Computed values

At the MS2 level, cubic SnSr6GeNF [F-43m] (fixed Sr6SnPbNF cell) shows a computed bandgap energy of 0.20 eV.
At the DFT (r2SCAN) level, trigonal Sc3As2S [P-3m1] (+3.6% biaxial strain parallel to (0001), zero out-of-plane strain) shows a computed bandgap energy of 0.00 eV.
According to r²SCAN+rVV10, FeCo3Al2 [P4/mmm] has a computed bandgap energy of 0.00 eV.
At the r²SCAN+D3(BJ)-ATM level, rhombohedral TiP2S6 [R3] shows a computed bandgap energy of 1.47 eV.
According to HSE06+D3(BJ), monoclinic In2S3 [C2/m] has a computed bandgap energy of 1.73 eV. In the lab, In2S3 (I41/amd) shows a band gap of 2.1 eV.
According to DD-PBE0, rhombohedral CdSiF6 [R-3] (+1% equibiaxial strain in (10-10)) has a computed bandgap energy of 11.43 eV.
At the PBEsol+SOC level, cubic RhRuTiGe [F-43m] (fixed MnRuRhGe cell) shows a computed bandgap energy of 0.00 eV.
According to vdW-DF3-opt1, PdPtAuCu2 [Cm] (at 10 GPa) has a computed bandgap energy of 0.00 eV.